Calculated properties

Compound & Space group & System & Theory & Remark & Formation energy [eV per atom] \\
\hline
Sn3SiGe & Imma & - & r²SCAN & - & 0.12 \\
Co2Al3 & I4/mmm & - & HSE & doubtful: it includes the strain energy of another functional's geometry & -0.46 \\
MgAl2Te4 & Ama2 & - & WC & doubtful: it includes the strain energy of another functional's geometry & -0.50 \\
Ba8La & I4/mmm & - & GGA-PBEsol & - & 0.08 \\
In2HfSiO7 & Cm & - & rSCAN & doubtful: it includes the strain energy of another functional's geometry & -2.69 \\
La3In2Ga & P-3m1 & - & LDA & doubtful: it includes the strain energy of another functional's geometry & -0.50 \\
Rb2Na2Pb4SbAs3 & Cm & - & GGA-PBEsol & - & -0.26 \\
MoPt3 & P6_3/mmc & - & TM & - & -0.24 \\
TmIn3 & Pm-3m & - & MS0 & - & -0.47 \\
Cu4Pd2AuSn & Amm2 & - & r²SCAN & - & -0.17 \\
Sr4Li4CuAg3O8 & Pm & - & SevenNet-0 (machine-learned potential) & - & -1.61 \\
NbW2S3Te3 & Cm & 2D sheet, 1 monolayer & r2SCAN+rVV10 & - & -0.56 \\
Ti2Ru4Ni2Al3Si & I4mm & - & PET-OMat-S (machine-learned potential) & - & -0.67 \\
Hf2PtSe3Te3 & Cm & - & LDA & doubtful: it includes the strain energy of another functional's geometry & -0.79 \\
full-Heusler Sr2AuBi & - & - & GGA-PBEsol & - & -0.84 \\
Y3ScO6 & R-3 & - & SevenNet-0 (machine-learned potential) & - & -3.60 \\